Computed values

Ho1 In1 Zn1 [P63/mmc] by r2SCAN -> elastic stiffness constant C11 157 GPa, elastic stiffness constant C12 47.2 GPa, elastic stiffness constant C13 45.5 GPa, elastic stiffness constant C33 91.7 GPa, elastic stiffness constant C44 58.5 GPa
C2 N1 O2 Y6 [C2/m] by r2SCAN -> elastic stiffness constant C11 255 GPa, elastic stiffness constant C12 63.5 GPa, elastic stiffness constant C13 61.5 GPa, elastic stiffness constant C22 248 GPa, elastic stiffness constant C23 55.1 GPa, elastic stiffness constant C33 228 GPa